When orthorhombic PtZn2 (space group Cmcm) is calculated with DFT (r2SCAN), the N(EF) with SOC is 0.22 per eV per atom and the cohesive energy with SOC is 3.17 eV atom⁻¹. We ran DFT (r2SCAN) on Sc8Sn2Te (space group C2/m) and found that its N(EF) with SOC is 0.64 per eV per atom. We ran DFT (r2SCAN) on rhombohedral La12RhIr6 (space group R-3) and found that its N(EF) with SOC is 0.64 per eV per atom and its cohesive energy with SOC is 5.41 eV atom⁻¹. When rhombohedral Sc4Ni3Au (space group R-3m) is calculated with DFT (r2SCAN), the N(EF) with SOC is 0.63 per eV per atom. When tetragonal Hf10FeSnSb4 (space group I422) is calculated with DFT (r2SCAN), the N(EF) with SOC is 0.64 per eV per atom. When Ti2CBi (space group P63/mmc) is calculated with DFT (r2SCAN), the N(EF) with SOC is 0.74 per eV per atom. We ran DFT (r2SCAN) on orthorhombic CeAc3N4 (space group Pmn2_1) and found that its N(EF) with SOC is 0.36 per eV per atom. We ran r2SCAN+rVV10 on monoclinic CaSb2 (space group P2_1/m) and found that its N(EF) with SOC is 0.20 per eV per atom.